## Hf3TiN [Amm2]
PET-OMAD-S (machine-learned potential) results
remark: doubtful: the cell and its end members may not have kept one structure
mixing enthalpy with respect to Cmmm Ti4N and Cmmm Hf4N: 20.03 meV atom⁻¹